crystal	symmetry	case	functional	remark	result
YAgPb intermetallic	P$\bar{6}$2m, no. 189	r²SCAN geometry	PBEsol + Boltzmann transport with a constant mean free path	the same calculation in r2SCAN missed its lab check; so anisotropic that a polycrystal's value can lie far from the mean	ordinary low-field Hall coefficient R$_H$ for B ∥ a at 295 K (negative for electrons) -30.4 ×10⁻¹⁰ m³/C; low-field ordinary Hall coefficient R$_H$ at 295 K for B ∥ c 84.3 ×10⁻¹⁰ m³/C; direction-averaged ordinary low-field Hall coefficient R$_H$ at 295 K (negative for electrons) 7.83 ×10⁻¹⁰ m³/C
Nb$_2$B$_3$ (niobium boride)	Cmcm, no. 63	r2SCAN-relaxed structure, c < a < b	r2SCAN + Boltzmann transport with a constant relaxation time	this method missed its lab check on Hall coefficients for a constant mean free path	ordinary low-field Hall coefficient R$_H$ for B ∥ a at 295 K (negative for electrons) -0.941 ×10⁻¹⁰ m³/C; weak-field ordinary Hall coefficient at 295 K with the magnetic field along the b axis -0.692 ×10⁻¹⁰ m³/C; low-field ordinary Hall coefficient R$_H$ at 295 K for B ∥ c -2.34 ×10⁻¹⁰ m³/C; direction-averaged ordinary low-field Hall coefficient R$_H$ at 295 K (negative for electrons) -1.32 ×10⁻¹⁰ m³/C
LiSr$_2$Ge$_3$ (lithium strontium germanide)	Fmmm, no. 69	crystal structure from r²SCAN, cell edges a, b, c in order of increasing length	r2SCAN + Boltzmann transport with a constant mean free path	this method missed its lab check; the mean Hall coefficient's sign depends on the scattering that is assumed; the bands' parts of the mean Hall coefficient nearly cancel, so unequal scattering could change even its sign; so anisotropic that a polycrystal's value can lie far from the mean	ordinary low-field Hall coefficient R$_H$ for B ∥ a at 295 K (negative for electrons) -19.5 ×10⁻¹⁰ m³/C; weak-field ordinary Hall coefficient at 295 K with the magnetic field along the b axis -35.5 ×10⁻¹⁰ m³/C; low-field ordinary Hall coefficient R$_H$ at 295 K for B ∥ c 35.1 ×10⁻¹⁰ m³/C; direction-averaged ordinary low-field Hall coefficient R$_H$ at 295 K (negative for electrons) -6.62 ×10⁻¹⁰ m³/C
CaGa2	P63/mmc	r2SCAN structure	HSE06 + Boltzmann transport with a constant mean free path	the same calculation in r2SCAN missed its lab check; the mean Hall coefficient's sign depends on the scattering that is assumed	ordinary low-field Hall coefficient R$_H$ for B ∥ a at 295 K (negative for electrons) 0.684 ×10⁻¹⁰ m³/C; low-field ordinary Hall coefficient R$_H$ at 295 K for B ∥ c -17.1 ×10⁻¹⁰ m³/C; direction-averaged ordinary low-field Hall coefficient R$_H$ at 295 K (negative for electrons) -5.24 ×10⁻¹⁰ m³/C
LaGa$_6$ intermetallic	P4/nbm, no. 125	r²SCAN geometry	LAK + Boltzmann transport with a constant relaxation time	the same calculation in r2SCAN missed its lab check on Hall coefficients for a constant mean free path; so anisotropic that a polycrystal's value can lie far from the mean	ordinary low-field Hall coefficient R$_H$ for B ∥ a at 295 K (negative for electrons) -11.2 ×10⁻¹⁰ m³/C; low-field ordinary Hall coefficient R$_H$ at 295 K for B ∥ c -3.58 ×10⁻¹⁰ m³/C; direction-averaged ordinary low-field Hall coefficient R$_H$ at 295 K (negative for electrons) -8.65 ×10⁻¹⁰ m³/C
CsCl-type CaHg	Pm$\bar{3}$m, no. 221	r²SCAN geometry	LAK + Boltzmann transport with a constant relaxation time	the same calculation in r2SCAN missed its lab check on Hall coefficients for a constant mean free path; the mean Hall coefficient's sign depends on the scattering that is assumed	ordinary R$_H$ at 295 K (low-field limit, negative if electron-like) -0.142 ×10⁻¹⁰ m³/C
La$_2$NiGa$_{10}$ intermetallic	I4/mmm, no. 139	r²SCAN geometry	r2SCAN + Boltzmann transport with a constant mean free path	this method missed its lab check; a component's sign depends on the scattering that is assumed; the bands' parts of the mean Hall coefficient nearly cancel, so unequal scattering could change even its sign; so anisotropic that a polycrystal's value can lie far from the mean	ordinary low-field Hall coefficient R$_H$ for B ∥ a at 295 K (negative for electrons) 15.9 ×10⁻¹⁰ m³/C; low-field ordinary Hall coefficient R$_H$ at 295 K for B ∥ c -0.473 ×10⁻¹⁰ m³/C; direction-averaged ordinary low-field Hall coefficient R$_H$ at 295 K (negative for electrons) 10.5 ×10⁻¹⁰ m³/C
AlB2-type scandium diboride	-	-	r2SCAN + Boltzmann transport with electron-phonon scattering	this method missed its lab check on Hall coefficients for a constant mean free path	ordinary low-field Hall coefficient R$_H$ for B ∥ a at 295 K (negative for electrons) 1.11 ×10⁻¹⁰ m³/C; low-field ordinary Hall coefficient R$_H$ at 295 K for B ∥ c -0.563 ×10⁻¹⁰ m³/C; direction-averaged ordinary low-field Hall coefficient R$_H$ at 295 K (negative for electrons) 0.551 ×10⁻¹⁰ m³/C; Hall mobility μ$_H$ limited by electron-phonon scattering (T = 295 K, from orientationally averaged quantities) 6.5 cm2/V·s